First-principles data

Formula, Symmetry, System, Theory, Remark, Result
GeSb2Se2Te2, R3m, -, PBEsol, doubtful: the gap is so narrow that the bands may be inverted, mean electron effective mass 0.13 m_e
CdS, I4/mmm, "aluminum on the cadmium site, (001)-oriented, in-plane biaxial strain of +3%, 1 of 16 sites doped", PET-OMat-S (machine-learned potential), -, substitution energy -0.86 eV
ScB2N3, C2/m, "(100) surface, 10.6 Å film", PBE, -, mean distance to the nearest neighbour 1.584 Å; distance between the film's outermost nuclei 8.975 Å; shortest distance between two atoms 1.434 Å
BiIr2NbS8, Pmn21, "sheet, 1 layer", MACE-MPA-0 (machine-learned potential), doubtful: it includes the strain energy of another functional's geometry, formation energy -0.41 eV/atom
Hg2Cu2AuNaI8, F222, -, PBE, -, formation energy -0.45 eV/atom
Heusler SnNi2Mn, -, "(110)-oriented surface, slab thickness = 4.2 Å", r2SCAN, doubtful: it includes the strain energy of another functional's geometry, surface energy 1.30 J/m2
RbAsF6, R-3, "(11-20)-oriented surface, slab thickness = 3.9 Å", HSE03, -, electron affinity 3.34 eV
ordered MoS0.5Se0.75Te0.75, P3m1, "neutral tellurium monovacancy (site 1 of 3), 36-atom supercell", r²SCAN+rVV10, -, computed gap between filled and empty levels 0.000 eV
Sn3Se2Te, P-3m1, "arsenic on the tellurium site, substitution level 1/4", PBEsol, doubtful: it includes the strain energy of another functional's geometry, substitution energy 0.65 eV
2H-TaS2, P63/mmc, "isolated sheet, 4L", PBE+D3(BJ), -, density of states within about 0.2 eV of the Fermi level 0.744 states/eV per atom
Ga6As2Sb3P, Cm, -, MACE-MPA-0+D3(BJ) (machine-learned potential), -, formation energy -0.19 eV/atom
LiNa2SbO4, P-6m2, "(11-20)-oriented surface, slab thickness = 9.0 Å", PBE, -, work function 4.56 eV